Computed values

3C-SiC in F-43m, cubic, Ag(Si), neutral, 3 unpaired electrons, 1e20 defects/cm³ / HSE06 (partly with r2SCAN force constants) + T-matrix and Boltzmann transport (remark: the same calculation in r2SCAN missed its lab check; leaves out scattering by the defect's spin or reorientation; may not be converged in the phonon mesh; from a small supercell, whose images affect the defect strongly) / lattice thermal conductivity κL at 300 K in the mass-only approximation for defect scattering 224 W m-1 K-1 / κL (300 K, defect IFC perturbation only) 293 W m-1 K-1
zinc-blende InP in F-43m, cubic, Hf(In), charge +1, no free-carrier scattering, 1e20 defects/cm³ / HSE06 (partly with r2SCAN force constants) + T-matrix and Boltzmann transport (remark: the same calculation in r2SCAN missed its lab check on dopants that give free carriers) / lattice thermal conductivity κL at 300 K in the mass-only approximation for defect scattering 39.0 W m-1 K-1
zinc-blende InAs in F-43m, cubic, Cl(As), charge +2, no free-carrier scattering, 1e20 defects/cm³ / PBEsol (partly with r2SCAN force constants) + T-matrix and Boltzmann transport (remark: the same calculation in r2SCAN missed its lab check on dopants that give free carriers; the host's gap nearly or wholly closes in this functional) / lattice thermal conductivity κL at 300 K in the mass-only approximation for defect scattering 19.6 W m-1 K-1
wurtzite ZnO in P63mc, interstitial H, charge +1, no free-carrier scattering, 1e20 defects/cm³, averaged over directions / PBEsol (partly with r2SCAN force constants) + T-matrix and Boltzmann transport (remark: the same calculation in r2SCAN missed its lab check on dopants that give free carriers; the defect's scattering is probably a little low; rough, as an atom is too loosely held to be harmonic) / lattice thermal conductivity at 300 K with defect scattering from force-constant changes only (defect mass neglected) 27.7 W m-1 K-1